Task: estimate the HSE06 hybrid DFT result for Be2Ge2AsP3 (C2).
Answer: calculated least direct gap 1.81 eV

Q: What does r2SCAN meta-GGA give for the Ca₂PbN (101̄0) surface (P6₃/mmc)?
A: The work function is 3.07 eV.

Q: What does r2SCAN meta-GGA give for LaCuGa₃ (P4/nmm) (face: (0 0 1))?
A: The surface energy of the lowest termination of (001) is 1.07 J/m² and the work function of the lowest termination of (001) is 2.80 eV.

Q: What does RPBE give for the ordered Mg₀.₅Zn₀.₅Te (112) surface (P4̄m2) (remark: relaxed again to a volume 8% larger than its try's)?
A: The adsorption energy of CO by RPBE is -0.26 eV.

Task: estimate the r2SCAN meta-GGA result for Ni₁₃Ga₉ (C2/m) (remark: −0.34 eV on another face).
Answer: adsorption energy of H less that of N by r2SCAN -0.82 eV

Q: What does r2SCAN meta-GGA give for MgNi2Sn (Fm-3m)?
A: The density is 7.58 g/cm³, the energy above competing phases is 14 meV/atom, the cohesive energy is 3.80 eV/atom and the states at Fermi level is 0.48 per eV per atom.

Task: estimate the the study of doping limits (r2SCAN, against HSE06's band edges) result for Ga₂Te₃ (Cc).
Answer: n-type doping limit below the conduction-band bottom 0.16 eV and p-type doping limit above the valence-band top -0.19 eV

Q: What does HSE06 hybrid DFT give for AgIn2AsSe2 (I-4m2)?
A: The calculated least direct gap is 0.54 eV, the calculated band gap with spin-orbit coupling is 0.45 eV, the density is 5.57 g/cm³ and the energy above competing phases is 10 meV/atom.

Task: estimate the r2SCAN+rVV10 result for the DyMg₄O(BO₃)₃ (010) surface (Cm) (remark: from the mean of two faces 1.0 eV apart; a learned potential puts a cut that couldn't be used 0.33 J/m² lower; the crystal distorts in a learned potential; 4f levels left out).
Answer: semilocal electron affinity 2.29 eV and semilocal ionisation energy 7.17 eV

Task: estimate the r2SCAN meta-GGA result for the La₇Cu₁₆CoO₃₂ (001) surface (P1).
Answer: surface energy 1.04 J/m²

Task: estimate the r2SCAN+rVV10 result for Mg₂HgZnSe₄ (I4̄2m).
Answer: density 5.09 g/cm³, energy above competing phases 29 meV/atom and cohesive energy 3.09 eV/atom

Q: What does a hydrogen-like model (on r2SCAN's band mass) give for the magnesium interstitial (Mgᵢ) in CuGaOS (P2₁/c) (remark: a hydrogen-like estimate)?
A: The defect's donor level, below the conduction-band bottom is 0.03 eV and the defect's deepest level, from the nearer band edge is 0.12 eV.